Calculated properties

1. CaSn$_{2}$Se$_{4}$F$_{2}$ (R$\bar{3}$m, no. 166): r²SCAN theoretical minimum direct band gap 1.26 eV
2. Cu$_{3}$WSe$_{5}$ (P$\bar{1}$, no. 2): r²SCAN+rVV10 D$_{calc}$ 7.04 g cm⁻³, energy above the lowest-energy combination of other phases 14 meV per atom, cohesive energy E$_{c}$ 4.13 eV atom⁻¹, Fermi-level density of states 0.44 per eV per atom
3. TiSi$_{3}$ (Cmcm, no. 63): r²SCAN D$_{calc}$ 3.75 g cm⁻³, cohesive energy E$_{c}$ 4.96 eV atom⁻¹, Fermi-level density of states 0.207 per eV per atom
4. AlTi$_{3}$N$_{5}$ (P3m1, no. 156): r²SCAN net magnetic moment μ 0.0 μB per atom
5. Co$_{3}$Ga$_{4}$ (P4/mmm, no. 123): r²SCAN ΔE$_{f}$ -0.2 eV atom⁻¹
6. BiNbSb$_{2}$Te$_{6}$ (P31m, no. 157): r²SCAN+rVV10 (remark: the magnetic order is undecided) net magnetic moment μ 0.1 μB per atom
7. Ti$_{3}$Si (P4$_{2}$/n, no. 86): GGA-PBEsol ΔE$_{f}$ -0.5 eV atom⁻¹
8. AlO(NO$_{3}$) (I$\bar{4}$, no. 82), (100) surface: r²SCAN+rVV10 γ$_{surf}$ 0.2 J m⁻²
9. TlBiSnO$_{6}$ (P312, no. 149): r²SCAN bulk modulus 134 GPa
10. Al$_{6}$WO$_{12}$ (R$\bar{3}$, no. 148): a learned potential, at 300 K with vibrations, on a structure that the potential relaxed and DFT didn't vibrationally corrected equilibrium volume at 300 K (machine learning interatomic potential) 8.89 Å³ per atom
11. NaCoC (Cmce, no. 64): r²SCAN D$_{calc}$ 3.70 g cm⁻³, energy above the lowest-energy combination of other phases 318 meV per atom, cohesive energy E$_{c}$ 4.15 eV atom⁻¹, Fermi-level density of states 0.18 per eV per atom
12. Mn4N3 (C2/m): r²SCAN D$_{calc}$ 6.06 g cm⁻³, energy above the lowest-energy combination of other phases 5 meV per atom, cohesive energy E$_{c}$ 4.48 eV atom⁻¹, Fermi-level density of states 0.30 per eV per atom
13. LiY (Cmcm, no. 63): r²SCAN mean atomic volume 27 Å³ per atom
14. PdGeO$_{3}$ (R$\bar{3}$, no. 148), non-spin-polarized: r²SCAN mean atomic volume 18 Å³ per atom
15. Zn2SiO4 (Imma), (010) surface: r²SCAN γ$_{surf}$ 1.1 J m⁻²
16. Mo5Si2 (P42/mmc): r²SCAN mean atomic volume 15 Å³ per atom